{"formula": "palmierite-type V2Sr3O8", "case": "(0001)-plane biaxial strain: +1.5%", "xc": "DFT-r2SCAN", "remark": "doubtful", "hole eff. mass (directional harmonic avg.) [m_e]": 2.221}
{"formula": "BiSe2", "sg": "P-1", "case": "at 2 GPa", "xc": "GAM", "hole eff. mass (directional harmonic avg.) [m_e]": 0.252}
{"formula": "chalcopyrite CuBSe2", "sg": "I-42d, No. 122", "case": "under an applied pressure of 12 GPa", "xc": "DFT-r2SCAN", "hole eff. mass (directional harmonic avg.) [m_e]": 0.360}
{"formula": "orthorhombic HgMg3S3Se", "sg": "Amm2, No. 38", "xc": "DFT-PBEsol", "hole eff. mass (directional harmonic avg.) [m_e]": 0.458, "VRH shear modulus G [GPa]": 16.45, "Young's modulus E in the Hill approximation [GPa]": 44.92, "ν (Hill average)": 0.365, "longitudinal wave velocity of the polycrystalline aggregate [km s⁻¹]": 4.482}
{"formula": "triclinic Cu3Na3P2Se2S6", "sg": "P1, No. 1", "xc": "HLE16", "hole eff. mass (directional harmonic avg.) [m_e]": 1.316}
{"formula": "Cd5HgSTe5", "sg": "Pmm2", "xc": "DFT-r2SCAN", "hole eff. mass (directional harmonic avg.) [m_e]": 0.183, "median energy of optical excitations [eV]": 4.373}
{"formula": "cubic Co4P6N12O", "sg": "I-43m, No. 217", "xc": "DFT-r2SCAN", "remark": "not the ground state; doubtful", "hole eff. mass (directional harmonic avg.) [m_e]": 5.361}
{"formula": "keatite (SiO2)", "case": "[001]–[110] shear strain: +3.6%", "xc": "SOGGA11", "remark": "doubtful", "hole eff. mass (directional harmonic avg.) [m_e]": 3.566}
{"formula": "trigonal PtNa2C6N6", "sg": "P-31m, No. 162", "case": "+1.5% (0001) biaxial strain, out-of-plane dimension fixed", "xc": "DFT-r2SCAN", "remark": "doubtful", "hole eff. mass (directional harmonic avg.) [m_e]": 3.211}
{"formula": "kesterite ZnCu2SiS4", "sg": "I-4, No. 82", "xc": "HSE12s", "remark": "doubtful", "hole eff. mass (directional harmonic avg.) [m_e]": 1.188}
{"formula": "trigonal W2AlCuO8", "sg": "P-3m1, No. 164", "xc": "DFT-PBEsol", "remark": "doubtful", "hole eff. mass (directional harmonic avg.) [m_e]": 8.594}
{"formula": "chalcopyrite AlCuSe2", "sg": "I-42d, No. 122", "case": "(100)-plane biaxial strain: +3%", "xc": "DFT (LDA)", "hole eff. mass (directional harmonic avg.) [m_e]": 0.331, "strain energy per atom [meV atom⁻¹]": 9.377, "average in-plane normal stress (+ tensile, − compressive) [GPa]": 2.303}
{"formula": "trigonal CaPAsO6", "sg": "P312, No. 149", "case": "fixed CaSbAsO6 cell", "xc": "vdW-DF", "remark": "doubtful", "hole eff. mass (directional harmonic avg.) [m_e]": 4.375}
{"formula": "trigonal Ta2Li2SeS3", "sg": "P3m1, No. 156", "xc": "DFT (LDA)", "hole eff. mass (directional harmonic avg.) [m_e]": 0.598}
{"formula": "trigonal Zn3SiGe2C3S3", "sg": "P31c, No. 159", "xc": "DFT-PBEsol", "hole eff. mass (directional harmonic avg.) [m_e]": 0.499, "relative energy vs. the P31m ordering with 67% heteroatomic pairs [meV atom⁻¹]": 2.153}
{"formula": "NaAgTlAlS4", "sg": "I-4", "xc": "DFT-PBEsol", "hole eff. mass (directional harmonic avg.) [m_e]": 1.272}
{"formula": "monoclinic YLiBr4", "sg": "P2/m, No. 10", "xc": "DFT (LDA)", "remark": "doubtful", "hole eff. mass (directional harmonic avg.) [m_e]": 1.761}
{"formula": "monoclinic C18H15NO2", "sg": "P21, No. 4", "case": "under an applied pressure of 1.5 GPa", "xc": "optB88-vdW", "hole eff. mass (directional harmonic avg.) [m_e]": 4.315}
{"formula": "trigonal Zn5CdSe4Te2", "sg": "P31m, No. 157", "case": "+1.6% (0001) biaxial strain, out-of-plane dimension fixed", "xc": "DFT-r2SCAN", "hole eff. mass (directional harmonic avg.) [m_e]": 0.292, "strain energy per atom [meV atom⁻¹]": 5.003, "average in-plane normal stress (+ tensile, − compressive) [GPa]": 2.059}
{"formula": "SrLa2SnO6", "sg": "R3", "xc": "mBJ", "remark": "doubtful", "hole eff. mass (directional harmonic avg.) [m_e]": 2.093}
{"formula": "YPO4", "sg": "P6222", "xc": "DFT-r2SCAN", "remark": "doubtful", "hole eff. mass (directional harmonic avg.) [m_e]": 3.426}
{"formula": "rhombohedral AgNaC2N2", "sg": "R-3m, No. 166", "xc": "TASK", "hole eff. mass (directional harmonic avg.) [m_e]": 2.324, "median energy of optical excitations [eV]": 8.783}
{"formula": "orthorhombic C2Cl4N3As", "sg": "Cmcm, No. 63", "xc": "TASK", "remark": "doubtful", "hole eff. mass (directional harmonic avg.) [m_e]": 2.445}
{"formula": "tetragonal K2CsAsO4", "sg": "I-42m, No. 121", "xc": "WC", "remark": "doubtful", "hole eff. mass (directional harmonic avg.) [m_e]": 3.725}